DFT results

We ran PBEsol with the coupling to phonons, with spin-orbit coupling on ThPb3 in Pm-3m and found that its Sommerfeld coefficient with SOC is 16.26 mJ/(mol K²).